DFT results

Ga2AlAs2Sb (space group P3m1), uniaxially strained by +1.5% along [11-20]
functional: PBE0+D3(BJ)-ATM
computed minimum direct band gap: 1.171 eV

Cd5ZnSSe5 (space group Pm)
functional: Stillinger-Weber (force field)
lowest q = 0 optical phonon frequency ν_opt (minus sign if imaginary): 62.20 cm^-1

ordered Ga0.75Al0.25 (space group P-6m2)
functional: DFT (PBE)
volumetric mass density: 5.342 g/cm³
average distance from each atom to its closest neighbor: 2.903 Å
unit-cell parameter a: 2.903 Å
unit-cell edge length c: 10.06 Å
⟨dNN⟩ (Ga site, 12-fold coordination): 2.971 Å

LaAg3Si2 (space group P6/mmm)
functional: DFT (PBEsol)
volume per atom: 19 Å^3/atom

TiNb3C2N2 (space group R3m)
functional: DFT (PBEsol)
volume per atom: 11 Å^3/atom

ZrO2 (zirconia) (space group P4_2/nmc), at 4 GPa
functional: HSE06@PBE
computed minimum direct band gap: 6.166 eV
experiment: ZrO2 (tetragonal, P42/nmc): smallest direct gap 5.87 eV (film, nanostructure, 5 nm layers in Al2O3 nanolaminate, Al2O3 absorption subtracted, optical transmission and reflection)

LiInO2 (lithium indium oxide) (space group I4_1/amd), -1.2% (001) biaxial strain
functional: PET-OMat-S (machine-learned potential)
E_strain: 2.143 meV atom⁻¹
average in-plane stress (σxx + σyy)/2 (tensile > 0): -2.498 GPa

wurtzite beryllium telluride
functional: GFN1-xTB (tight binding)
volume per atom: 21 Å^3/atom

IrSbFe2O6 (space group Cmc2_1)
functional: PBE+U
E_f: -1.3 eV atom⁻¹

GaB2N2P (space group Cm), at 5 GPa
functional: HSE06@PBE
computed minimum direct band gap: 2.119 eV

thortveitite-type manganese pyrovanadate
functional: SCAN
net magnetic moment μ: 0.9 μ_B/atom

La2FeBiO6 (space group R-3)
functional: r2SCAN meta-GGA
remark: not the ground state
net magnetic moment μ: 0.5 μ_B/atom

ZnTiO3 (zinc metatitanate) (space group C2/m)
functional: DFT (PBEsol)
lowest q = 0 optical phonon frequency ν_opt (minus sign if imaginary): 95.39 cm^-1

HgZnS2 (space group Cm)
functional: Stillinger-Weber (force field)
GH: 25.62 GPa
E_VRH: 69.31 GPa
Poisson's ratio from the Hill-averaged bulk and shear moduli: 0.353
vL (polycrystal): 4.290 km/s
polycrystalline transverse sound velocity: 2.046 km/s
θD from elastic constants: 243.1 K

ZrMoCN (space group P3m1), uniaxially strained by +3% along [0001], zero transverse strain
functional: r2SCAN meta-GGA
average distance from each atom to its closest neighbor: 2.252 Å
shortest bond length from C to its first coordination sphere: 2.197 Å
distance from C to its farthest first-shell neighbor: 2.408 Å

KCr3O8 (space group C2/m), uniaxially strained by +2% along [001]
functional: DFT (PBEsol)
remark: doubtful: the gap is so narrow that the bands may be inverted
CBM effective mass: 1.05 m0

HfSi3N4 (space group P4/mmm)
functional: SevenNet-l3i5 (machine-learned potential)
remark: doubtful: it relaxed to a cell whose proportions differ from the given one's by over 8%
E_f: -0.2 eV atom⁻¹

InP (indium phosphide) (space group P6_3/mmc)
functional: DFT (PBE)
near-Fermi-level density of states (DOS, window half-width ≈ 0.2 eV): 0.366 states/eV per atom
avg. Fermi velocity vF: 6.510 10⁵ m/s
E − EZB: 303.9 meV atom⁻¹

Cd5SnO6, atomically thin sheet
functional: DFT (PBE)
reciprocal of the direction-averaged inverse hole effective mass: 3.736 m0
in-plane ⟨Y2D⟩: 28.17 N/m

AgNiHfF7 (space group Cmcm)
functional: PBE+U
volume per atom: 14 Å^3/atom

FeCo2Ni (space group P4/mmm), uniaxially strained by +2% along [100]
functional: MS2
near-Fermi-level density of states (DOS, window half-width ≈ 0.2 eV): 0.586 states/eV per atom
avg. Fermi velocity vF: 4.311 10⁵ m/s
electron spin polarization in an energy window around EF: -50.10 %
largest local magnetic moment (spin contribution): 2.725 Bohr magnetons

fluorite-type PtSn2
functional: DFT (PBE)
Poisson's ratio from the Hill-averaged bulk and shear moduli: 0.371
vL (polycrystal): 3.476 km/s
polycrystalline transverse sound velocity: 1.576 km/s
θD from elastic constants: 183.8 K

SnHgSe2 (space group P-6m2), keeping the PbHgSe2 lattice
functional: DFT-LDA
remark: doubtful
near-Fermi-level density of states (DOS, window half-width ≈ 0.2 eV): 0.075 states/eV per atom

W2MoO9 (space group Cmmm), +2.25% shear strain between [001] and [010]
functional: PET-MAD-S 1.6 (machine-learned potential)
E_strain: 1.424 meV atom⁻¹
shearing stress (τ): 1.333 GPa